Simulation summary

Compound & Space group & Theory & Result \\
\hline
Lu2ZnSe4 & P63mc & the study of doping limits (r²SCAN, against HSE06's band edges) & p-type doping limit above the valence-band top 0.07 eV; n-type doping limit below the conduction-band bottom -0.26 eV \\
Cu4Hf3O8 & R-3m & the study of doping limits (r²SCAN, against HSE06's band edges) & p-type doping limit above the valence-band top 1.07 eV; n-type doping limit below the conduction-band bottom 2.44 eV \\
Li3NbSe4 & Pna21 & the study of doping limits (r²SCAN+rVV10, against HSE06's band edges) & p-type doping limit above the valence-band top 1.20 eV; n-type doping limit below the conduction-band bottom 0.78 eV; lower doping limit 0.78 eV \\
In2AlO4F & Pnma & the study of doping limits (r²SCAN+rVV10, against HSE06's band edges) & p-type doping limit above the valence-band top 1.74 eV; n-type doping limit below the conduction-band bottom 0.24 eV \\